DFT results

* AgAl4 in I4/mmm: PET-OMAD-S (machine-learned potential) volume 16.2 Å³/atom